1. amorphous La2Si2O7, reaction Si-O + H2 → Si-H + H-O of one molecule with one Si-O bond, at one 1.61 Å bond picked as typical, with the attacked Si bonded to 4 O, and the leaving O to 1 Si and 2 La at angles of 100° and 143° to the bond: rev-vdW-DF2 on r2SCAN+rVV10 geometries (remark: barely checked against measurements; a learned potential made the glass; probably about 0.2 eV too low, to judge by coupled cluster on molecules; the search is unsure in glasses with a metal; includes the molecule's move from another atom, where it may react more easily; the attacked bond doesn't fully break) E_a (from the molecule's lowest state next to the bond) 1.61 eV
2. amorphous Si3N4 surface terminated with 4.3 NH2 and 4.3 NH groups per nm², band of the symmetric N-H stretch of hydrogen-bonded NH2 bonded to Si (mixed with the antisymmetric N-H stretch of weakly hydrogen-bonded NH2 bonded to Si; one mode per cell) at the reacting site before the step N-H* + SiMe3(NMe2) → N-SiMe3* + HNMe2, computational cell 1.2 nm² in area: r2SCAN+rVV10 (remark: not checked against measurements; one small patch, and a learned potential made the glass) IR band intensity per simulation cell (electric field along the surface normal) 0.2 km/mol
3. Si2H6(ads) → SiH3SiH2(ads) + H(ads) on C54 TiSi2(111) (Si termination, CH3 precoverage 10.3 nm⁻²), slab area 1.36 × 10⁻¹⁴ cm² per cell: harmonic transition-state theory on r2SCAN+rVV10//rev-vdW-DF2 (remark: the same calculation in rev-vdW-DF2 missed its lab check on clean surfaces' barriers; the surface itself rearranges; the layer rearranges into a lower form than its reference; an adsorbed state may be short-lived; the layer has a lower arrangement that the search missed; counts from the reactant's rearranged layer; may include a further rebuilding of the surface; the barrier may be too low, as DFT didn't follow the whole path) log10 of the forward rate constant in s⁻¹ at 200 °C -14.2, log10 of the forward rate constant in s⁻¹ at 300 °C -9.7, log10 of the forward rate constant in s⁻¹ at 400 °C -6.5
4. water-induced Ge–Ge bond scission in the Ge(OH)F2-GeH3 cluster model of germanium in aqueous solution, extra explicit H2O: 3, medium: pure water, mechanism: associative: ωB97M-V/SMD//B3LYP-D4 (remark: this method missed its lab check) ΔG(separated reactants → reactant complex) at 25 °C 22.1 kJ mol⁻¹, G(TS1) − G(separated reactants) for Ge–O bond formation with H transfer at 25 °C 51.5 kJ mol⁻¹, Gibbs free energy of the first intermediate (adduct) relative to the separated reactants at 25 °C 33.1 kJ mol⁻¹, G(TS2) − G(separated reactants) for the Ge–Ge bond-breaking step at 25 °C 179.9 kJ mol⁻¹, ΔG(IM2) relative to isolated reactants (bond cleaved, new group on central atom, T = 25 °C) 178.5 kJ mol⁻¹, ΔG(separated reactants → product complex) at 25 °C 24.3 kJ mol⁻¹